Computed values

G₀W₀@r2SCAN predicts that Ba2CaTeO6 (space group Fm-3m) has a theoretical excess of the least direct gap over the band gap by G0W0, before the exciton of 0.00 eV.
r2SCAN+rVV10 gives Gd2 Se2 Te1 (space group Immm) a volume of 32.7 Å³/atom.